compound & system & functional & result \\
\hline
TS1 for Si–O cleavage by HF in the SiO2 cluster model Si(OH)3-OSi(OH)3 in aqueous solution & 6 further explicit waters, etchant at 1 mol/L, associative path; at this point: Si-F forms & B3LYP-D4/C-PCM & Si-O distance (bond to the leaving group) 1.622 Å; magnitude of the imaginary frequency 183 cm-1; Si-F distance (forming bond) 2.227 Å; angle between the forming bond and the bond to the leaving group 85 degrees \\
first intermediate in the aqueous cleavage of the Si-O bond of Si(C6H5)(OH)2-OSiH3 (a cluster model of a low-k film or a silane's monolayer) by water & 3 further explicit waters, in pure water, associative path; at this point: adduct & B3LYP-D4/C-PCM & Si-O distance (bond to the leaving group) 1.724 Å \\
the first intermediate in the aqueous cleavage of the Si-O bond of Si-OH at a bridgehead of the cage Si(OSiH2O)3SiH (a cluster model of SiO2) by H3PO4 & 3 further explicit waters, etchant at 1 mol/L, associative path; at this point: adduct & B3LYP-D4/C-PCM & Si-O distance (bond to the leaving group) 1.670 Å \\
the first transition state in the aqueous cleavage of the Si-O bond of SiH(SiH3)2-OH (a cluster model of silicon) by acid hydrolysis with H3O⁺ & 3 further explicit waters, etchant at 1 mol/L, associative path; at this point: Si-O forms and H transfer & B3LYP-D4/C-PCM & Si-O distance (bond to the leaving group) 1.807 Å; magnitude of the imaginary frequency 400 cm-1; Si-O distance (forming bond) 2.386 Å; angle between the forming bond and the bond to the leaving group 168 degrees \\
third intermediate in the aqueous cleavage of the Si-O bond of Si(OSiH3)2F-OSiH3 (a cluster model of SiO2) by water (helped by F⁻) & 3 further explicit waters, etchant at 1 mol/L, associative path; at this point: adduct & B3LYP-D4/C-PCM & Si-O distance (bond to the leaving group) 1.652 Å \\
second transition state in the aqueous cleavage of the Si-O bond of Si(OH)F2-OH by water (helped by H3PO4) & 3 further explicit waters, etchant at 1 mol/L, associative path; at this point: H transfer & B3LYP-D4/C-PCM & Si-O distance (bond to the leaving group) 1.674 Å; magnitude of the imaginary frequency 493 cm-1 \\
TS2 (SiF3-OSiH3 + H3PO4, Si–O cleavage, SiO2 cluster model, aq.) & 6 further explicit waters, etchant at 1 mol/L, associative path; at this point: Si-O forms & B3LYP-D4/C-PCM & Si-O distance (bond to the leaving group) 1.675 Å; magnitude of the imaginary frequency 86 cm-1; Si-O distance (forming bond) 3.160 Å; angle between the forming bond and the bond to the leaving group 76 degrees \\
the second transition state in the aqueous cleavage of the Si-O bond of Si(OH)3-OAl(OH)2(H2O) (a cluster model of a silicate of Al) by HF with H3O⁺ & 3 further explicit waters, etchant at 1 mol/L, its parts already together, associative path; at this point: 2 H transfers & B3LYP-D4/C-PCM & Si-O distance (bond to the leaving group) 1.715 Å; magnitude of the imaginary frequency 1141 cm-1 \\